Simulation summary

HfWTi2O8 (space group Pmmm), +1.6% isotropic strain within the (001) plane; PBEsol (remark: doubtful); magnetization M: 0.1 μ_B/atom